DFT results

Fe2(TeO3)Cl2 (P21/m) by r2SCAN+U+rVV10 → O–Te nearest-neighbor distance 1.89 angstrom, Fe–O nearest-neighbor distance 2.01 angstrom, Fe–Cl nearest-neighbor distance 2.37 angstrom
Mg2CoIrAs2 (Ibam) by r²SCAN → Co–As nearest-neighbor distance 2.40 angstrom, Ir–As nearest-neighbor distance 2.57 angstrom, Mg–As nearest-neighbor distance 2.69 angstrom
lanthanum platinum gold nitride La6PtAu2N (P21/c, monoclinic) by r²SCAN → La–N nearest-neighbor distance 2.57 angstrom, La–Pt nearest-neighbor distance 2.91 angstrom, La–Au nearest-neighbor distance 3.12 angstrom
Ba4Ge5Si2 (P2/m, monoclinic) by r²SCAN → Si–Si nearest-neighbor distance 2.36 angstrom, Ge–Si nearest-neighbor distance 2.46 angstrom, Ge–Ge nearest-neighbor distance 2.57 angstrom, Ba–Ge nearest-neighbor distance 3.38 angstrom
Th2Zn17-type Pr2Fe17 (R-3m) by r²SCAN → Fe–Fe nearest-neighbor distance 2.40 angstrom, Pr–Fe nearest-neighbor distance 3.08 angstrom
Cu2PuBr8 (C2/m) by r2SCAN+U+rVV10 → Cu–Br nearest-neighbor distance 2.37 angstrom, Br–Br nearest-neighbor distance 2.40 angstrom, Pu–Br nearest-neighbor distance 2.75 angstrom
thallium ruthenium bromide TlRuBr6 (C2/m, monoclinic) by r2SCAN+rVV10 → Ru–Br nearest-neighbor distance 2.48 angstrom, Tl–Br nearest-neighbor distance 2.75 angstrom
vanadium iron silicide VFe3Si2 (P-3m1, trigonal) by r²SCAN → Fe–Si nearest-neighbor distance 2.34 angstrom, V–Fe nearest-neighbor distance 2.41 angstrom
ThTiO4 (I41/amd) by r²SCAN → Ti–O nearest-neighbor distance 1.81 angstrom, Th–O nearest-neighbor distance 2.36 angstrom
sodium uranium titanium nitride Na4U3TiN8 (C2, monoclinic) by r²SCAN → Ti–N nearest-neighbor distance 2.03 angstrom, U–N nearest-neighbor distance 2.16 angstrom, Na–N nearest-neighbor distance 2.58 angstrom
C6H10S2 (P21/c) by r2SCAN+rVV10 → C–H nearest-neighbor distance 1.08 angstrom, C–S nearest-neighbor distance 1.85 angstrom
NaHF2 (Pnnm, orthorhombic) by r²SCAN → H–F nearest-neighbor distance 1.14 angstrom, Na–F nearest-neighbor distance 2.30 angstrom
intermetallic NpNiSn (Pnma, orthorhombic) by r²SCAN → Ni–Sn nearest-neighbor distance 2.57 angstrom, Np–Ni nearest-neighbor distance 2.88 angstrom
K2Li2HfS4 (C2/m) by r²SCAN → Li–S nearest-neighbor distance 2.34 angstrom, Hf–S nearest-neighbor distance 2.56 angstrom, K–S nearest-neighbor distance 3.23 angstrom
YMg4Ag2 (P42/mnm) by r²SCAN → Mg–Ag nearest-neighbor distance 2.74 angstrom, Y–Ag nearest-neighbor distance 3.28 angstrom
hafnium cobalt phosphide HfCoP (P21/m, monoclinic) by r²SCAN → Co–P nearest-neighbor distance 2.28 angstrom, Hf–P nearest-neighbor distance 2.54 angstrom
Li2YPaSe4 (P2/m) by r²SCAN → Li–Se nearest-neighbor distance 2.79 angstrom, Y–Se nearest-neighbor distance 2.87 angstrom, Pa–Se nearest-neighbor distance 2.91 angstrom
ordered Mg0.75Zn0.25Pd3 (P4/mmm, tetragonal) by r²SCAN → Pd–Pd nearest-neighbor distance 2.73 angstrom, Pd–Zn nearest-neighbor distance 2.73 angstrom, Mg–Pd nearest-neighbor distance 2.77 angstrom
Zr3Te4S2 (P3m1, trigonal) by r2SCAN+rVV10 → Zr–S nearest-neighbor distance 2.57 angstrom, Zr–Te nearest-neighbor distance 2.89 angstrom
radium calcium uranium oxide Ra4CaU3O12 (C2/m, monoclinic) by r2SCAN+U → U–O nearest-neighbor distance 2.09 angstrom, Ca–O nearest-neighbor distance 2.33 angstrom, Ra–O nearest-neighbor distance 2.86 angstrom
HfCoIrGa (F-43m) by r²SCAN → Co–Ga nearest-neighbor distance 2.68 angstrom, Hf–Co nearest-neighbor distance 2.68 angstrom, Hf–Ir nearest-neighbor distance 2.68 angstrom
intermetallic GdZnTl (P63/mmc, hexagonal) by r²SCAN → Zn–Tl nearest-neighbor distance 2.72 angstrom, Gd–Zn nearest-neighbor distance 3.27 angstrom
Ba3Bi2(PO4)4 (C2/c, monoclinic) by r²SCAN → P–O nearest-neighbor distance 1.50 angstrom, Bi–O nearest-neighbor distance 2.20 angstrom, Ba–O nearest-neighbor distance 2.70 angstrom
intermetallic MoCoNi4 (C2/m, monoclinic) by r²SCAN → Ni–Ni nearest-neighbor distance 2.48 angstrom, Co–Ni nearest-neighbor distance 2.49 angstrom, Mo–Ni nearest-neighbor distance 2.51 angstrom